crystal	symmetry	case	functional	remark	result
CaY₃Zn₈	#160	at the lattice parameters of CaY₃Al₈	DFT-PBEsol	doubtful: the average over energy may be far from the value at the Fermi level itself, and can even change the other way	density of states within about 0.4 eV of the Fermi level 0.644 states/eV per atom
Cd₂GaLiSSe₃	#9	-	B1WC	-	theoretical band gap 1.45 eV